When YRhPtZn in #216 is calculated with WC, the density of states N(E) averaged over approximately E$_F$ ± 0.2 eV is 0.522 states/eV per atom and the avg. Fermi velocity v$_F$ is 4.342 10⁵ m/s.
We ran LDA on Hf$_2$CuAl in #47 and found that its density of states N(E) averaged over approximately E$_F$ ± 0.2 eV is 0.781 states/eV per atom and its avg. Fermi velocity v$_F$ is 3.893 10⁵ m/s.
When L21 MnCo$_2$Al (+1.2% (111) biaxial strain) is calculated with PBEsol+SOC, the density of states N(E) averaged over approximately E$_F$ ± 0.2 eV is 0.576 states/eV per atom, the maximum spin magnetic moment on a single atom is 2.673 μB and the magnitude of the largest atomic orbital magnetic moment is 0.016 μB.
When KVF$_2$Cl$_2$ in #123 is calculated with GGA-PBEsol, the density of states N(E) averaged over approximately E$_F$ ± 0.2 eV is 0.513 states/eV per atom, the spin polarization P close to the Fermi level is 100 %, the G$_{VRH}$ is 26.59 GPa, the Hill-averaged Young's modulus is 68.45 GPa, the elastic modulus C$_{11}$ is 142.9 GPa and the elastic modulus C$_{12}$ is 31.42 GPa.